Calculated properties

When a (110)-oriented orthorhombic copper sulfate surface (Pnma) (terminated by O over 2 O, from the bulk band edges) is calculated with r2SCAN meta-GGA, the ionisation energy is 7.85 eV.
When a (01-12)-oriented rhombohedral calcium hexafluoroplatinate surface (R-3) (terminated by F over 2 F) is calculated with r2SCAN meta-GGA, the outward shift δz of outer F atoms with respect to mid-slab is -0.02 Å.
We ran r2SCAN meta-GGA on a random alloy of Cu2ZrIn0.75Al0.25 (Fm-3m) and found that its mean Cu–In NN distance is 2.78 Å and its mean Cu–Al NN distance is 2.66 Å.
When a (100)-oriented tetragonal MgNbPd<sub>6</sub> surface (P4/mmm) (terminated by 4 Pd over MgNbPd<sub>2</sub> and, on the other side, terminated by MgNbPd<sub>2</sub> over 4 Pd) is calculated with r2SCAN meta-GGA, the avg. surface energy γ<sub>s</sub> is 1.93 J/m2 and the average tensile surface stress (τ<sub>11</sub> + τ<sub>22</sub>)/2 is 1.6 N/m.
When substitutional chromium on the bismuth site (Cr<sub>Bi</sub>) in tellurobismuthite (bismuth telluride) is calculated with HSE06 hybrid DFT, the photoluminescence linewidth at room temperature for recombination of a valence-band hole with the defect in charge state -1 is 0.26 eV.
We ran r2SCAN with HSE06 band edges on substitutional germanium on the arsenic site (Ge<sub>As</sub>) in tetragonal MgAs<sub>2</sub> (I4<sub>1</sub>22) and found that its number of unpaired electrons in the +1 charge state is 0.00, its number of unpaired electrons in the 0 charge state is 1 and its number of unpaired electrons in the -1 charge state is 0.00.
When a (101)-oriented tetragonal Mn<sub>8</sub>N surface (I4/mmm) (terminated by 3 Mn over Mn) is calculated with r2SCAN meta-GGA, the work function Φ is 4.31 eV.
Experimentally, Pt2Si (I4/mmm) has a work function of 5.6 eV (approximate mid-value of reported values). We ran r2SCAN meta-GGA on a (112)-oriented tetragonal diplatinum silicide surface (I4/mmm) (terminated by Pt<sub>2</sub>Si over Pt<sub>2</sub>Si) and found that its work function Φ is 5.25 eV.
When a lanthanum interstitial (La<sub>i</sub>) in α-La<sub>2</sub>WO<sub>6</sub> (at the chemical potential limit most favorable to the defect) is calculated with r2SCAN with HSE06 band edges (remark: further charges may be stable), the E<sub>form</sub> at the VBM (q = +3) is -8.59 eV, the E<sub>form</sub> at the VBM (q = +2) is -5.34 eV and the E<sub>form</sub> at the VBM (q = +1) is -1.10 eV.
When the (111) surface of Ni2TiSn (Fm-3m) (ending in Ti over Ni and, on the other side, ending in Ni over Sn) is calculated with r2SCAN meta-GGA, the avg. surface energy γ<sub>s</sub> is 1.87 J/m2 and the average tensile surface stress (τ<sub>11</sub> + τ<sub>22</sub>)/2 is 1.2 N/m.
We ran r2SCAN meta-GGA on a (101)-oriented tetragonal LaNi<sub>2</sub>Si<sub>2</sub> surface (I4/mmm) (terminated by Si over Ni) and found that its outward shift δz of outer Si atoms with respect to mid-slab is -0.08 Å.
When a neutral vacancy on the niobium sublattice (V<sub>Nb</sub>) in Cr3Si-type triniobium aluminide (in the niobium-rich limit) is calculated with r2SCAN meta-GGA, the ΔE<sub>f</sub> is 2.18 eV.
We ran HSE06 hybrid DFT on interstitial bromine diffusion in ordered zinc-blende Si<sub>0.5</sub>Ge<sub>0.5</sub> (1- charge state) and found that its three-dimensional migration energy is 1.39 eV.
When the (001) surface of HfMnSi (Pnma) (ending in Hf over Si) is calculated with r2SCAN meta-GGA, the surface energy σ is 2.51 J/m2.
When P vacancy in skutterudite IrP3 (Im-3) (in the growth that favours it most) is calculated with r2SCAN with HSE06 band edges, the E<sub>form</sub> at the VBM (q = +1) is 4.09 eV, the E<sub>form</sub> at the VBM (q = 0) is 3.44 eV, the E<sub>form</sub> at the VBM (q = -1) is 3.46 eV and the E<sub>form</sub> at the VBM (q = -2) is 3.98 eV.
When a (001)-oriented barite-type barium selenate surface (terminated by O over O and Ba) is calculated with r2SCAN meta-GGA, the filled surface-state position with respect to the VB maximum is 0.26 eV and the mean tensile surface stress (τ<sub>11</sub> + τ<sub>22</sub>)/2 is 0.8 N/m.